{"formula": "wurtzite ClLi", "case": "(101̄0) surface, 6.8 Å film", "xc": "LDA", "remark": "doubtful: it includes the strain energy of another functional's geometry", "surface energy per unit area [J/m2]": 0.27}
{"formula": "Mg2ZnO3", "sg": "P-3m1", "case": "N substituting for O (next to 1 Mg and 4 Zn), 4.17% N", "xc": "HSEsol", "calculated maximum gap around the Fermi energy [eV]": 1.668, "calculated energy separation between the highest filled and lowest empty states [eV]": 1.565, "net magnetic moment of the simulation cell (spin only) [μB]": 1, "maximum local spin moment [μB]": 0.490}
{"formula": "Cu", "case": "(110)-oriented slab, about 9 Å thick", "xc": "optB88-vdW", "near-Fermi-level density of states (DOS, window half-width ≈ 0.2 eV) [states/eV per atom]": 0.282}
{"formula": "tetragonal As₂In₃Sb", "sg": "I4̄m2", "xc": "SCAN", "remark": "doubtful: it includes the strain energy of another functional's geometry", "E_f [eV per atom]": -0.26}
{"formula": "zinc-blende GaSb", "sg": "F4̄3m", "xc": "PBE+D3(BJ)", "bulk modulus K [GPa]": 50, "expt.": "bulk modulus 56 GPa (zincblende)"}
{"formula": "monoclinic CSi₃", "sg": "Pm", "case": "substitutional indium on the silicon site (In_Si) (site 9 of 9), 1 in 18", "xc": "optB86b-vdW", "near-Fermi-level density of states (DOS, window half-width ≈ 0.4 eV) [states/eV per atom]": 0.110}
{"formula": "rhombohedral ordered Mg₀.₇₅Zn₀.₂₅Se", "sg": "R3̄m", "case": "(112̄0) surface, 9.6 Å film", "xc": "PBEsol", "valence band maximum below the vacuum level [eV]": 4.90}
{"formula": "tetragonal MnTe₂Zn", "sg": "P4̄m2", "xc": "revTPSS", "maximum local spin moment [μB]": 4.057}
{"formula": "tetragonal ordered Mg₀.₇₅Zn₀.₂₅O", "sg": "P4/mmm", "case": "(110) surface, 6.3 Å film", "xc": "PBE+D3(BJ)", "valence band maximum below the vacuum level [eV]": 4.80}
{"formula": "trigonal ordered Sn₀.₂₅Si₀.₇₅", "sg": "P3m1", "case": "neutral tin vacancy (V_Sn), 36-atom cell", "xc": "PBE", "average outward displacement of the defect's nearest neighbors [Å]": -0.515, "maximum host-atom displacement Δr_max [Å]": 0.715}
{"formula": "CdInAlO4", "sg": "Imma", "case": "neutral Al interstitial, 28-atom cell, from the pure elements", "xc": "PET-OMat-S+D3(BJ) (machine-learned potential)", "formation enthalpy [eV]": 0.84}
{"formula": "rhombohedral BrF₆K", "sg": "R3̄", "case": "(112̄0) surface, 11.3 Å film", "xc": "PBEsol", "calculated E_g^dir [eV]": 3.720}